We ran ωB97M(2) with measured sublimation enthalpies and rev-vdW-DF2's formation energy of the solid on the reaction 2 NiCp2(g) + 3 Al(CH3)3(g) + 13/2 H2(g) → Ni2Al3(s) + 4 CpH(g) + 9 CH4(g) (remark: the same calculation in ωB97M-V missed its lab check) and found that its reaction enthalpy at 298 K is -7.94 eV. When wurtzite ZnO doped with Y (4.17% of cation sites), charge-compensated by cation vacancies (2.08% of cation sites) (stress-free, one quasi-random Zn45Y2O48 cell) is calculated with GGA-PBEsol (remark: not checked against measurements), the longitudinal sound speed along c at open circuit is 6.23 km/s. We ran r2SCAN-D4/SMD//B3LYP-D4 on the aqueous reaction HF + [SiF3(OAl(OH)3)]⁻ → SiF4 + [Al(OH)4]⁻ (undissociated molecules at 1 mol/L in pure water, no explicit solvent) (remark: checked against only a few measurements; the continuum hydrates HF too weakly; continuum solvation is poor at so high a charge) and found that its Gibbs energy of reaction at 25 °C is 26.6 kJ/mol. When the reaction O-NbF4* + H2O → O-NbF3(OH)* + HF (co-reactant's ligand exchange; following O-H* + NbF5 → O-NbF4* + HF; the grafted Nb is bonded to one O and one OH of the surface) on α-cristobalite SiO2(101) with a single-silanol surface concentration of 4.9 × 10¹⁴ cm⁻² (1.63 nm² cell) is calculated with HSE06-D3(BJ)//r2SCAN+rVV10 with a CCSD(T) cluster correction (remark: not checked against measurements), the adsorption energy before reaction (negative if bound) is -0.84 eV, the reaction energy (from the separated reactants to the separated products) is 0.38 eV, the reaction energy (from the separated reactants to the adsorbed products, before desorption) is 0.01 eV and the desorption energy of the gaseous product is 0.37 eV. When Sb_Hf in cubic hafnium mononitride (#225) is calculated with PBEsol on r2SCAN geometries (remark: not checked against measurements), the solution energy (against bulk Sb and bulk Hf) is 7.19 eV. We ran r2SCAN-D4//ωB97X-D3(BJ) on gas-phase abstraction from GeH4 by atomic oxygen to form GeH3 and OH (remark: the same calculation in ωB97M-V missed its lab check on activation energies) and found that its activation enthalpy at 298 K (from separated reactants, triplet path) is -22.7 kJ/mol. When the polar Pca2₁ phase of Hf0.25Zr0.75O2 with 12.5 cat.% Sc and compensating vacancies on 3.12% of O sites (stress-free, one quasi-random Zr21Hf7Sc4O62 cell) is calculated with r²SCAN (remark: not checked against measurements), the Hill bulk modulus is 198 GPa and the Hill shear modulus is 85 GPa. We ran HSE06 on Ta on Hf's site next to Y on Hf's site in HfZrO4 (Pc) (an ordered alloy, in its lowest form at each charge) (remark: not checked against measurements) and found that its lowest principal value of the elastic dipole (positive if it expands the crystal) (charge 0) is 1.9 eV, its middle principal value of the elastic dipole (positive if it expands the crystal) (charge 0) is 4.9 eV and its highest principal value of the elastic dipole (positive if it expands the crystal) (charge 0) is 6.9 eV. We ran ωB97M-V/SMD//B3LYP-D4 with no outer waters on the aqueous [La(C2H4NO2)(OH)(H2O)7]⁺ ion (tricapped trigonal prismatic, singlet, ligand bound by 1 carboxyl O; ligand, in any protonation state: glycinate) and found that its Wiberg bond order from La to the ligand's carboxyl O is 0.32, its Wiberg bond order from La to hydroxide is 0.35, its lowest Wiberg bond order from La to water is 0.18 and its highest Wiberg bond order from La to water is 0.28. When the etch step (*Si)3CF + F(g) → (*Si)2CF2 + *Si• (F• breaking the C-Si back bond, from the C side) on (000-1) face of 4H-SiC with a monolayer of F, one on each top C atom (0.98 nm² cell) is calculated with rev-vdW-DF2//r2SCAN+rVV10 (remark: not checked against measurements; on the hexagonally stacked one of this polytype's two terraces), the adsorption energy before reaction (negative if bound) is -0.26 eV. We ran PBEsol on HSE06 geometries on an O vacancy (charge +2; 1.9 Å into the amorphous HfO2 from the interface; nearest its centre are O at 0.5 Å, Hf at 1.8 Å and Hf at 2.0 Å) in a stack of non-crystalline HfO2 layer over a non-crystalline InGaZnO4 underlayer (remark: atoms' shifts narrowly missed their lab check; one small model of the interface; includes a wider rearrangement of the stack; atoms move off their sites; the defect has rebonded away from its first site) and found that its initial-state O 1s binding-energy shift caused by the defect (one atom 3.5 Å from the defect's centre, the lower in value of 2 sorts there) is -0.36 eV, its initial-state O 1s binding-energy shift caused by the defect (one atom 3.5 Å from the defect's centre, the higher in value of 2 sorts there) is 0.17 eV, its initial-state O 1s binding-energy shift caused by the defect (one atom 3.6 Å from the defect's centre, the lower in value of 2 sorts there) is -0.07 eV and its initial-state O 1s binding-energy shift caused by the defect (one atom 3.6 Å from the defect's centre, the higher in value of 2 sorts there) is 0.52 eV. When the reaction Sc(N(CH3)2)3(g) + SiH4(g) → ScSi(s) + 3 CH3NCH2(g) + 7/2 H2(g) is calculated with CCSD(T) with measured sublimation enthalpies and rev-vdW-DF2's formation energy of the solid, the reaction enthalpy at 298 K is 2.19 eV. When a Ga atom (bonded to 4 O; 2.56 Å from the defect) at an O vacancy (charge +2; the missing O was bonded to 3 Ga; nearest metals Ga at 2.2 Å, Ga at 2.6 Å, Ga at 2.6 Å, Ga at 3.1 Å and Ga at 3.2 Å) in amorphous In-Ga oxide (In:Ga = 1:2) is calculated with r²SCAN (remark: not checked against measurements; a learned potential made the glass; includes a lasting rearrangement of the glass; without the cell's charged background, about 0.2 eV higher per unit of positive charge; with the core hole its sign may differ), the initial-state Ga 1s binding-energy shift (relative to its element's mean in the defect-free film) is -0.18 eV and the initial-state Ga 1s binding-energy shift (relative to the same atom without the defect) is 0.14 eV. We ran harmonic transition-state theory on RPBE//rev-vdW-DF2 on the reaction AlH2(N(CH3)2)* → AlH2* + N(CH3)2* on Al/Cu-terminated θ-CuAl2(101) and found that its log10 of the forward rate constant in s⁻¹ (200 °C) is 7.2, its log10 of the forward rate constant in s⁻¹ (300 °C) is 8.4, its log10 of the forward rate constant in s⁻¹ (400 °C) is 9.1, its log10 of the backward rate constant in s⁻¹ (300 °C, per site at unit coverages) is 10.2 and its log10 of the reaction probability per collision from the gas (300 °C) is -0.9. We ran PW6B95-D3(BJ) on a saddle from the learned potential OrbMol-v2 on the gas-phase ligand-exchange reaction MoH2Cl2 + SiH4 → MoH3Cl + SiH3Cl (remark: not checked against measurements; DFT didn't confirm this saddle) and found that its transition-state electronic energy relative to the separated reactants (triplet path) is 41.9 kJ/mol. When one cobalt adatom on a 1×1 commensurate rhodium overlayer two atomic layers thick on Ru(0001) is calculated with transition-state theory on PBEsol (remark: not checked against measurements; the added element's arrangement is assumed), the rate per path of hopping in the easiest direction (25 °C) is 4e+07 s⁻¹, the rate per path of hopping in the easiest direction (100 °C) is 3.9e+08 s⁻¹, the rate per path of hopping in the easiest direction (250 °C) is 5.3e+09 s⁻¹ and the rate per path of hopping in the easiest direction (400 °C) is 2.3e+10 s⁻¹. We ran r2SCAN on r2SCAN+rVV10 geometries on the reaction Si-O + HBr → Si-Br + H-O of one molecule with one Si-O bond in amorphous SiOCN with 11% H (modelled as Si40O40N18C10H14) (at one 1.62 Å bond picked as typical, with the attacked Si bonded to 3 O and 1 N, and the leaving O to 2 Si at an angle of 120° to the bond) (remark: the same calculation in r2SCAN+rVV10 missed its lab check on reaction energies; the glass is a bond-switching model; the attacked bond doesn't fully break) and found that its reaction energy (from the free gas and the empty glass, negative if favourable) is 1.94 eV. When Co(CH2CHCH2)(CO)3* → Co(CH2CHCH)(CO)3* + H* on CoSi2(111), Si-terminated, 5.4 CH3 nm⁻² precoverage (1.49 nm² cell) is calculated with optB88-vdW//rev-vdW-DF2 (remark: the same calculation in rev-vdW-DF2 missed its lab check on clean surfaces' barriers; the surface itself rearranges; any barrier to entering the layer is left out), the energy of the transition state relative to the gas-phase reactant is -0.35 eV. When an additional F atom in a-W36Si14N50 (in one cell, at the highest saddle of the easiest endless path, with nearby atoms Si 1.92, W 2.13, N 2.16 Å away) is calculated with r²SCAN (remark: a learned potential made the glass), the imaginary vibrational frequency of F in the fixed host (lowest of three modes) is 106 cm⁻¹, the vibrational frequency of F in the fixed host (middle of three modes) is 393 cm⁻¹ and the vibrational frequency of F in the fixed host (highest of three modes) is 511 cm⁻¹. When an O atom (bonded to 2 Ga and 1 Zn; 2.79 Å from the defect) at interstitial H (charge +1; as a hydroxyl; nearest metals Zn at 2.4 Å, Ga at 2.5 Å, In at 2.7 Å, Zn at 2.8 Å and Zn at 2.9 Å) in amorphous In-Ga-Zn-O (In:Ga:Zn = 1:2:1) is calculated with r²SCAN (remark: such values missed their lab check; a learned potential made the glass), the quadrupole coupling C_Q of ¹⁷O is 4.34 MHz and the field-gradient asymmetry η is 0.89. When H–P bond scission of PH* to H* + P* over Rh(100) is calculated with harmonic transition-state theory on optB88-vdW//rev-vdW-DF2 (remark: the same calculation in rev-vdW-DF2 missed its lab check on barriers; the saddle is mainly another motion than the bond's breaking), the log10 of the forward rate constant in s⁻¹ (200 °C) is 7.2, the log10 of the forward rate constant in s⁻¹ (300 °C) is 8.2, the log10 of the forward rate constant in s⁻¹ (400 °C) is 9.0 and the log10 of the backward rate constant in s⁻¹ (300 °C, per site at unit coverages) is 4.2. We ran r²SCAN on the La_Zr–Cl_O center in monoclinic zirconium dioxide (in its lowest form at each charge) (remark: its two charges lie on unlike sites or axes; one charge would lose its carrier to a band; not checked against measurements) and found that its transition level above valence band (+2/0) is -0.01 eV, its pressure coefficient of the transition level's height above the valence band (+2/0) is -19 meV/GPa and its pressure coefficient of the transition level's depth below the conduction band (+2/0) is 19 meV/GPa. When a lone copper adatom at an A step on Cu(111) whose edge has tin in every second site is calculated with transition-state theory on RPBE with r2SCAN+rVV10's prefactor (remark: the same calculation in r2SCAN+rVV10 missed its lab check on barriers; the adatom is metastable, as it's lower once it enters or rearranges the surface; the added element's arrangement is assumed; the prefactor is assumed, and may be tenfold off; only a scale, as the barrier is under 3 kT), the rate per path of hopping on the terrace (25 °C) is 3e+11 s⁻¹, the rate per path of hopping on the terrace (100 °C) is 4.9e+11 s⁻¹, the rate per path of hopping on the terrace (250 °C) is 8.4e+11 s⁻¹ and the rate per path of hopping on the terrace (400 °C) is 1.1e+12 s⁻¹. When missing O atom near the interface of a SiO2 film on Si(001) (0.0 Å into the Si from interface 1, total charge 0, reaction: among the atoms of Si-Si + HCl, a step that breaks Si-Si and Cl-H and forms Si-H, Si-H and Si-Cl) is calculated with RPBE (remark: one path at one site in one model; a more direct path may be much lower; not checked against measurements), the energy of the transition state relative to the neutral site alone and HCl in the gas is 2.69 eV. We ran HSE06 on r2SCAN geometries on an O atom (bonded to 1 In and 2 Ga; 2.71 Å from the defect) at an O vacancy with one H 2.7 Å away (charge -1; as H on metal; the missing O was bonded to 1 In, 1 Ga and 1 Zn; the metals nearest to the vacant site are Zn at 1.8 Å, In at 1.8 Å, In at 2.8 Å, In at 2.9 Å and Ga at 3.1 Å) in amorphous In-Ga-Zn-O (In:Ga:Zn = 4:2:3) (remark: such values missed their lab check; a learned potential made the glass; metals trap two of the electrons, and in HSE06 such forms are almost never as stable as charge +1) and found that its quadrupole coupling C_Q of ¹⁷O is -4.31 MHz. We ran collision-limit rate theory on CCSD(T)//ωB97X-D3(BJ) on the gas-phase reaction WH3(O)F + H2 → WH4(O) + HF (remark: the same calculation in ωB97M-V missed its lab check on rates; no saddle was found, and the real rate may be far lower) and found that its log10 of an upper bound on the rate constant in cm³ molecule⁻¹ s⁻¹ (100 °C, high-pressure limit) is -33.7, its log10 of an upper bound on the rate constant in cm³ molecule⁻¹ s⁻¹ (200 °C, high-pressure limit) is -28.2, its log10 of an upper bound on the rate constant in cm³ molecule⁻¹ s⁻¹ (300 °C, high-pressure limit) is -24.6 and its log10 of an upper bound on the rate constant in cm³ molecule⁻¹ s⁻¹ (400 °C, high-pressure limit) is -22.1. When an O atom (bonded to 1 In, 1 Ga and 1 Zn; 2.04 Å from the defect) at interstitial H (charge +1; as a hydroxyl; nearest metals In at 2.5 Å, In at 2.6 Å, In at 2.8 Å, In at 2.9 Å and Ga at 3.1 Å) in amorphous In-Ga-Zn oxide (In:Ga:Zn = 2:3:1) is calculated with r²SCAN (remark: such values missed their lab check; a learned potential made the glass), the quadrupole coupling C_Q of ¹⁷O is 2.92 MHz and the field-gradient asymmetry η is 0.47. When a-InGaZnO (In:Ga:Zn = 1:4:1) with one O atom replaced by Cl (mean over sites) is calculated with r²SCAN (remark: a learned potential made the glass; not checked against measurements; a lower hop is often missed; one hop doesn't show how mobile it is), the lowest single-hop barrier (charge +1, Cl moves to another place) is 1.75 eV. We ran r²SCAN on an O atom (bonded to 2 In, 1 Ga and 1 Zn; 2.68 Å from the defect) at an O vacancy (charge 0; the missing O was bonded to 3 In and 1 Ga; nearest metals In at 1.5 Å, Ga at 1.8 Å, In at 2.3 Å, In at 2.4 Å and Zn at 3.0 Å) in amorphous In-Ga-Zn oxide (In:Ga:Zn = 3:1:2) (remark: not checked against measurements; a learned potential made the glass; it may ionize in a larger cell; with the core hole its sign may differ) and found that its initial-state O 1s binding-energy shift (relative to its element's mean in the defect-free film) is -0.08 eV and its initial-state O 1s binding-energy shift (relative to the same atom without the defect) is 0.37 eV. When gaseous InI2 (name: indium diiodide) is calculated with binary-encounter-Bethe (BEB) theory on G0W0 levels//ωB97X-D3(BJ) (remark: not checked against measurements), the electron-impact ionization rate coefficient (Maxwellian electrons, kT = 2 eV) is 1.1e-15 m³/s, the electron-impact ionization rate coefficient (Maxwellian electrons, kT = 3 eV) is 7e-15 m³/s, the electron-impact ionization rate coefficient (Maxwellian electrons, kT = 5 eV) is 3.6e-14 m³/s and the electron-impact ionization rate coefficient (Maxwellian electrons, kT = 10 eV) is 1.5e-13 m³/s. When an O atom (bonded to 1 Si at 1.60 Å and 1 Ga at 1.81 Å with an angle of 120°; 3.1 Å from the defect's centre; 1.0 Å into the amorphous SiO2 from the interface at the metal face (0001) of Al0.25Ga0.75N) at a Ga dangling bond (backed by three N) (charge -1; 0.2 Å into the Al0.25Ga0.75N from the interface at the metal face (0001) of Al0.25Ga0.75N) in a stack of SiO2/Al0.25Ga0.75N (polar faces) is calculated with HSE06 ΔSCF (remark: atoms' shifts narrowly missed their lab check; one small model of the interface), the core-level O 1s binding-energy shift (relative to the mean line inside the amorphous SiO2 without the defect) is -2.23 eV. When cubic niobium mononitride (#225) (in uniaxial strain normal to (111), lateral lattice held) is calculated with r²SCAN (remark: in r2SCAN the structure is unstable, or nearly so, even before it's strained), the strain energy (at 18% tensile strain) is 340.1 meV/atom, the strain energy (at 21% tensile strain) is 441.9 meV/atom, the strain energy (at 24% tensile strain) is 554.6 meV/atom, the strain energy (at 27% tensile strain) is 678.1 meV/atom, the strain energy (at 30% tensile strain) is 811.7 meV/atom and the strain energy (at 33% tensile strain) is 954.6 meV/atom.